{"formula": "Tc3Co4Ge", "sg": "I4/mmm", "case": "(101) surface", "xc": "r²SCAN", "surface formation energy [J m-2]": 2.48}
{"formula": "MgAl2O4 spinel", "sg": "Fd-3m", "xc": "r²SCAN0", "ε_∞": 2.77, "lowest Γ-point optical vibrational wavenumber [cm^-1]": 274, "highest Γ-point phonon frequency including LO–TO splitting [cm^-1]": 883, "expt.": "electronic permittivity = 2.95 (square of refractive index, labelled sodium D line)"}
{"formula": "CrP2Se6", "sg": "R3", "xc": "r²SCAN", "formation enthalpy [eV atom⁻¹]": -0.29}
{"formula": "BiMoO4", "sg": "Cmcm", "xc": "HSE", "magnetization M [μ_B/atom]": 0.08}
{"formula": "SrLaZnRuO6", "sg": "Pc", "xc": "derived from displacements and Berry phases for the dielectric response (r²SCAN)", "lowest polar phonon frequency [cm^-1]": 110}
{"formula": "SrGaTaO5", "sg": "C2/c", "case": "temperature: 300", "xc": "HSE", "phonon thermal conductivity in the direction of highest conductivity at 300 K from HSE06 Boltzmann transport calculations [W/m-K]": 5.88, "Tr(κ_L)/3 of the isotope-pure crystal at 300 K from the phonon Boltzmann equation with HSE06 [W/m-K]": 4.57, "4ph share of the total scattering rate of heat-carrying phonons at 300 K (HSE06 phonon BTE) [%]": 7.7, "phonon MFP at 50% of cumulative κ_L at 300 K from the HSE06 Boltzmann transport equation [nm]": 26.7, "lattice thermal conductivity κ_a at 300 K (Boltzmann transport, HSE06 hybrid functional) [W/m-K]": 4.70, "phononic thermal conductivity κ_ph parallel to the crystallographic b axis at 300 K from the BTE at the HSE06 level [W/m-K]": 3.65}
{"formula": "NdNiSi3", "sg": "Cmmm", "xc": "r²SCAN", "bulk modulus [GPa]": 122}
{"formula": "MgAl2SiN4", "sg": "I-42m", "xc": "HSE", "formation enthalpy [eV atom⁻¹]": -1.34}